DFT results

compound & case & method & remark & result \\
\hline
hydroxylated monoclinic HfO$_{2}$($\bar{1}$11) surface with 2.3 terminal and 2.3 bridging OH groups per nm² & reaction [C6H6N]* + Hf(NMe2)4 → NMe2* + [C6H6N]Hf(NMe2)3 (Hf(NMe2)4 = tetrakis(dimethylamido)hafnium) at a full inhibitor layer of aniline (bound by aniline + OH* → C6H6N* + H2O; 4.6 per nm²), 1.31 nm² cell, gas at 10 Pa & transition-state theory on r²SCAN+rVV10 & not checked against measurements; from a constrained structure, not a true saddle; with estimated vibrations & Arrhenius activation energy at 250 °C, relative to the adsorbed state 7.60 eV; log10(A / s⁻¹) for the reaction from the adsorbed state at 250 °C 6.5; log10 of the rate constant from the adsorbed state in s⁻¹ at 250 °C -66.7; log10 of the fraction of impinging molecules that react at 250 °C -80.6 \\
Ru(0001) (clean surface) & tricarbonyl(trimethylenemethane)ruthenium adsorbed on a full inhibitor layer of butyl(dimethylamino)dimethylsilane (bound by SiMe2(nBu)(NMe2) → SiC8H20N* + ½ H2; 1.9 per nm²), less one molecule per cell,, 1.57 nm² cell & transition-state theory on optB88-vdW//r²SCAN+rVV10 & not checked against measurements; with estimated vibrations & k$_{B}$ T² d ln k$_{des}$/dT for molecular desorption at 250 °C 3.29 eV; log10 k$_{des}$ (k$_{des}$ in s⁻¹) for desorption of the intact molecule at 150 °C -21.0; log10 k$_{des}$ (k$_{des}$ in s⁻¹) for desorption of the intact molecule at 250 °C -13.5; log10 k$_{des}$ (k$_{des}$ in s⁻¹) for desorption of the intact molecule at 350 °C -8.4 \\
clean TiC(100) surface & reaction Hf(NMe2)4 → C8H23HfN4* + H* (by C-H scission; Hf(NMe2)4 = tetrakis(dimethylamido)hafnium) at a full inhibitor layer of butanethiol (bound by BuSH → C4H9S* + H*; 2.5 per nm²), 1.21 nm² cell, gas at 10 Pa & transition-state theory on optB88-vdW//r²SCAN+rVV10 & not checked against measurements; an unconfirmed saddle; the product can fall back, so it assumes a further step that takes 1 s; with estimated vibrations & log10 of the net turnover frequency in s⁻¹ at 150 °C, neglecting competing reactions -16.5; log10 of the net turnover frequency in s⁻¹ at 250 °C, neglecting competing reactions -16.9; log10 of the net turnover frequency in s⁻¹ at 350 °C, neglecting competing reactions -17.2 \\
Cu(111) (clean surface) & bis(ethylcyclopentadienyl)ruthenium adsorbed on a full inhibitor layer of isopropanol (bound by iPrOH → C3H7O* + ½ H2; 3.4 per nm²), less one molecule per cell,, 1.48 nm² cell & transition-state theory on r²SCAN+rVV10 & not checked against measurements; with estimated vibrations & k$_{B}$ T² d ln k$_{des}$/dT for molecular desorption at 250 °C 0.92 eV; log10(ν$_{des}$ / s⁻¹) for desorption of the intact molecule at 250 °C 18.2; log10 k$_{des}$ (k$_{des}$ in s⁻¹) for desorption of the intact molecule at 150 °C 7.2; log10 k$_{des}$ (k$_{des}$ in s⁻¹) for desorption of the intact molecule at 250 °C 9.4; log10 k$_{des}$ (k$_{des}$ in s⁻¹) for desorption of the intact molecule at 350 °C 10.8 \\